Computed values

Q: What does PBEsol give for CsRbPb2Bi2 in Imm2?
A: The density of electronic states g(E) within roughly 0.2 eV on either side of the Fermi level is 0.190 states/eV per atom, the isotropic shear modulus μ (Hill approximation) is 8.94 GPa, the isotropic Young's modulus in the Voigt–Reuss–Hill (VRH) scheme is 21.58 GPa, the νH is 0.207, the longitudinal wave velocity of the polycrystalline aggregate is 1.789 km s⁻¹ and the vt (polycrystal) is 1.087 km s⁻¹.

Q: What does HSE06 give for the (001) surface of CrB-type SrGe in Cmcm (18.6 Å film) (remark: doubtful: it includes the strain energy of another functional's geometry)?
A: The surface formation energy is 0.55 J/m^2.

Task: estimate the HSE06+D3(BJ) result for neutral antisite Hf on the Zr sublattice (site 2 of 2) in Hf2Zr2TiS10 in Cm (30-atom cell, chemical potentials of the pure elements) (remark: doubtful: it includes the strain energy of another functional's geometry).
Answer: defect formation energy -0.08 eV

Task: estimate the DD-r2SCANH result for CdAs2 in I4122.
Answer: calculated largest spacing between adjacent energy levels near the Fermi level 0.966 eV and calculated electronic gap between occupied and empty levels 0.966 eV
In the lab, it shows a band gap of 1.0 eV (298 K).

Task: estimate the MACE-MPA-0 (machine-learned potential) result for neutral antisite Al on the Au sublattice in Sr2Au2Al in Fdd2 (30-atom cell, chemical potentials of the pure elements).
Answer: defect formation energy 1.18 eV

Task: estimate the HSE06 result for Ba3CaSe4 in Cmmm.
Answer: calculated largest spacing between adjacent energy levels near the Fermi level 2.763 eV and calculated electronic gap between occupied and empty levels 2.763 eV

Task: estimate the PET-OMAD-S (machine-learned potential) result for Zr3Nb3Pt2 in R32.
Answer: B0 161 GPa

Q: What does LDA give for Te-site Sb in Rb2TeCl2Br4 in I4/m (1 of 4 replaced) (remark: doubtful: it includes the strain energy of another functional's geometry)?
A: The energy of substitution is -0.51 eV.

Task: estimate the BEEF-vdW result for the (11-20) surface of MgYPt4Al2 in R-3m (10.7 Å film).
Answer: calculated VBM–CBM gap 0.00 eV

Task: estimate the PET-OMAD-S (machine-learned potential) result for CaZnPH in P63mc.
Answer: B0 62 GPa

Task: estimate the PBEsol result for a neutral Se vacancy defect (next to 2 Ti and 1 V) in a sheet of TiV2Se6 (periodic cell with 27 atoms).
Answer: density of electronic states g(E) within roughly 0.4 eV on either side of the Fermi level 0.614 states/eV per atom, near-EF spin polarization 3.66 %, net μ_spin per cell 4.136 μ_B and largest local magnetic moment (spin contribution) 0.722 μ_B

Task: estimate the PBEsol result for a neutral Te vacancy defect (site 1 of 2) in Y8ZnP3Te4 in R-3m (32-atom cell, chemical potentials of the pure elements).
Answer: defect formation energy 4.12 eV